First-principles data

When a defect pair of Mg replacing Si and Ge replacing Si (MgSi–GeSi) in low quartz (SiO2) (-1 charge state, S = 1/2, symmetry close to C1) is calculated with PBEsol on HSE06 geometries (remark: HSE06, which gave the structure, may spread the hole too far), the net spin magnetization summed over all Ge sites is 0.00 electrons, the net spin magnetization summed over all Mg sites is -0.01 electrons, the net spin magnetization summed over all O sites is 1.00 electrons and the net spin magnetization summed over all Si sites is 0.00 electrons.
We ran hybrid DFT (HSE06) on the vanadium interstitial in Ge (at the experimental lattice, charge +1, S = 2, approximate Td symmetry) (remark: a mean over unlike nuclei or directions) and found that its net spin magnetization summed over all Ge sites is 0.91 electrons and its net spin magnetization summed over all V sites is 3.09 electrons.
We ran DD-PBE0 on HSE06 geometries on Tc replacing Si (TcSi) in zinc blende Si0.5Ge0.5 (an ordered alloy, charge 0, spin 1/2, about D2d symmetry) and found that its net spin magnetization summed over all Ge sites is -0.04 electrons, its net spin magnetization summed over all Si sites is 0.09 electrons and its net spin magnetization summed over all Tc sites is 0.95 electrons.
When a defect pair of Ge replacing Zr and Ge replacing Zr (GeZr–GeZr) in monoclinic ZrO2 (spin-1/2 center with charge +1 and approximate inversion symmetry (C_i)) is calculated with r²SCAN on HSE06 geometries, the net spin magnetization summed over all Ge sites is -0.02 electrons, the net spin magnetization summed over all O sites is 1.02 electrons and the net spin magnetization summed over all Zr sites is -0.01 electrons.
We ran DD-PBE0 on HSE06 geometries on vanadium replacing Ge in rutile GeO2 (q = -1, S = 1, near-D2h (mmm) point group) and found that its net spin magnetization summed over all Ge sites is 0.04 electrons, its net spin magnetization summed over all O sites is 0.14 electrons and its net spin magnetization summed over all V sites is 1.82 electrons.
When a defect pair of a substitutional S dopant and a substitutional Ge dopant (SSi–GeSi) in Si (charge state +1, total spin 1/2, approximate point group C3v) is calculated with PBEsol on HSE06 geometries, the net spin magnetization summed over all Ge sites is 0.23 electrons, the net spin magnetization summed over all S sites is 0.05 electrons and the net spin magnetization summed over all Si sites is 0.72 electrons.